Simulation summary

1. NaAl4W3Re4O27 in P21, (001) surface: r²SCAN surface energy γ 1.13 J/m^2